DFT results

## orthorhombic CaZrO3(001) (space group Pnma), thickness t = 8.3 Å
vdW-DF2 results
electron affinity: 2.31 eV

## TaAu(110) (space group P4/mmm), thickness t = 12.2 Å
r2SCAN+D3(BJ) results
density of states within about 0.2 eV of the Fermi level: 0.764 states/eV per atom

## scheelite-type SrMoO4 (space group I41/a), palladium dopant on a molybdenum site (Pd_Mo), site fraction 1/4
DD-r2SCANH results
calculated widest gap near the Fermi level: 3.883 eV
calculated gap between filled and empty levels: 3.883 eV

## K2Te3 (space group Pnma), cesium dopant on a potassium site (Cs_K), site fraction 1/24
DFT (PBEsol) results
remark: doubtful: it relaxed to a cell whose proportions differ from the given one's by over 8%
calculated widest gap near the Fermi level: 0.729 eV
calculated gap between filled and empty levels: 0.729 eV

## In2GaTe3 (space group P-3m1), silicon dopant on a gallium site (Si_Ga), site fraction 1/4
r2SCAN+rVV10 results
density of states within about 0.4 eV of the Fermi level: 0.420 states/eV per atom

## Ru2CoAg (space group P3m1)
DFT (PBEsol) results
lattice constant a: 2.688 Å
lattice constant c: 8.648 Å
density: 11.32 g/cm³
mean distance to the nearest neighbour: 2.563 Å
shortest distance between two atoms: 2.501 Å

## BaZnAl3 (space group I-4m2)
MACE-MPA-0 (machine-learned potential) results
bulk modulus: 49 GPa

## Zr2FeIn(110) (space group P4/mmm), thickness t = 6.7 Å
DFT (PBEsol) results
density of states within about 0.2 eV of the Fermi level: 1.001 states/eV per atom
spin polarisation near the Fermi level: -3.84 %

## La2Pd6Al (space group P-3m1)
PET-OMat-S (machine-learned potential) results
bulk modulus: 102 GPa

## Bi3InSe6(010) (space group P21/m), thickness t = 4.1 Å
DFT-LDA results
remark: doubtful: it includes the strain energy of another functional's geometry
surface energy: 0.35 J/m²

## Rh3NiAl4 (space group P4/mmm)
DFT-LDA results
density of states within about 0.4 eV of the Fermi level: 0.367 states/eV per atom

## Zn3GaAlN4 (space group Cc), neutral Zn-on-Ga antisite, 36-atom cell, from the pure elements
r2SCAN+rVV10 results
formation energy: 2.04 eV